Simulation summary

the 2D heterostructure WSi2N4/MoTeS was studied in HSE06 with r2SCAN's spin-orbit shift, where its theoretical energy gap of the bottom layer equals 1.49 eV and its theoretical energy gap of the top layer equals 2.73 eV. Within r2SCAN+rVV10 with HSE06 band edges, the orthorhombic cesium lead bromide (010)/cubic silicon (100) heterojunction is found to have a VBM of the film relative to the substrate of 0.172 eV and a CBM of the film relative to the substrate of 0.723 eV. a monoclinic tantalum triselenide (001)/cubic aluminum phosphide (110) junction was studied in r2SCAN+rVV10, where its shortest nearest-neighbour distance across the interface equals 2.33 Å and its interfacial dipole equals 0.885 eV. Within r2SCAN+rVV10, a cubic indium phosphide (111)A/trigonal CaCd2P2 (0001) junction, lattice match 2 is found to have a work of separation of 1.13 J m-2, a shortest nearest-neighbour distance across the interface of 2.56 Å and an interfacial dipole of 0.648 eV. cubic PdCu3 (110) on orthorhombic ScAlN2 (100) [wurtzite (11-20)], lattice match 4 was studied in r2SCAN+rVV10 with HSE06 band edges (remark: this method failed a lab check: a barrier's change between two metals on one substrate), where its ΦBn equals 2.58 eV and its ΦBp equals 1.63 eV. an orthorhombic Ag3Sn (001)/monoclinic ScAl3N4 (010) [wurtzite (11-20)] junction was studied in r2SCAN+rVV10 (remark: this method failed a lab check: work of separation), where its work of separation equals 1.05 J m-2. a cubic PdCu3 (110)/hexagonal tungsten carbide (11-20) junction, lattice match 4 was studied in r2SCAN+rVV10, where its work of separation equals 3.74 J m-2, its shortest nearest-neighbour distance across the interface equals 1.98 Å and its work function difference (film minus the substrate) equals -0.363 eV. F-43m CdTe(100) on Pmn21 Te2SO7(010) was studied in r2SCAN+rVV10, where its work of separation equals 0.184 J m-2, its shortest nearest-neighbour distance across the interface equals 2.75 Å and its interfacial dipole equals 0.325 eV. a tetragonal zirconia (001)/tetragonal bismuth oxyfluoride (001) junction was studied in r2SCAN+rVV10, where its work of separation equals 1.21 J m-2, its shortest nearest-neighbour distance across the interface equals 2.28 Å and its interfacial dipole equals 0.931 eV. the hexagonal indium nitride (11-20)/monoclinic gallium oxide (100) heterojunction was studied in r2SCAN+rVV10 with HSE06 band edges, where its VBM of the film relative to the substrate equals 1.67 eV and its CBM of the film relative to the substrate equals -1.81 eV. In the lab, the interface of Ga2O3 with InN shows a valence band offset of 0.55 eV (in size, XPS Kraut method) and a conduction band offset of 3.35 eV (in size, XPS Kraut method). a cubic nickel monoaluminide (110)/orthorhombic Ag5SbS4 (010) junction was studied in r2SCAN+rVV10 (remark: this method failed a lab check: work of separation), where its work of separation equals 1.68 J m-2. a rhombohedral molybdenum disulfide (0001)/cubic magnesium stannide (111) junction was studied in r2SCAN+rVV10, where its work of separation equals 0.509 J m-2, its shortest nearest-neighbour distance across the interface equals 2.67 Å and its interfacial dipole equals 1.20 eV. a dihafnium silicide contact to silicon (001) was studied in r2SCAN with HSE06 band edges, where its ΦBn equals 0.323 eV and its ΦBp equals 0.796 eV. Within r2SCAN+rVV10 with HSE06 band edges, the tetragonal copper gallium diselenide (110)/cubic TbNiSb (110) heterojunction (remark: 4f levels left out) is found to have a VBM of the film relative to the substrate of -0.560 eV and a CBM of the film relative to the substrate of 0.356 eV. Within r2SCAN+rVV10, a bcc sodium (110)/hexagonal potassium phosphide (10-10) junction is found to have a shortest nearest-neighbour distance across the interface of 2.83 Å and an interfacial dipole of 0.912 eV. the 2D heterostructure calcium hydroxide/indium monoselenide was studied in r2SCAN+rVV10 with HSE06 band edges, where its CBM of the top layer relative to the bottom layer equals 3.09 eV.